DFT results

compound  case  method  result
4H-SiC  Al_Si–C_Si, 4H polytype, charge 0, spin 1/2, on the quasi-cubic site of Si and the quasi-cubic site of Si, about C1 symmetry, nucleus: C with 4 C at 1.59 to 1.68 Å, part of the defect, 1.59 Å from the atom with the most spin  DD-PBE0 on HSE06 geometries  isotropic ¹³C hyperfine coupling constant -14.7 MHz; anisotropic ¹³C HFC A_aniso (A∥ = A_iso + 2A_aniso) 1.17 MHz; net unpaired spin inside the atomic Voronoi polyhedron 0.000 electrons
diamond (C)  O_C–S_C, charge +1, spin 1/2, about Cs symmetry, nucleus: C with 4 C at 1.53 to 1.55 Å, 2.34 Å from the atom with the most spin  HSE06  isotropic ¹³C hyperfine coupling constant 20.9 MHz; anisotropic ¹³C HFC A_aniso (A∥ = A_iso + 2A_aniso) 2.55 MHz; net unpaired spin inside the atomic Voronoi polyhedron 0.021 electrons; PAW-sphere s spin population of the atom 0.003 electrons; p-orbital spin population in the atom's PAW sphere 0.010 electrons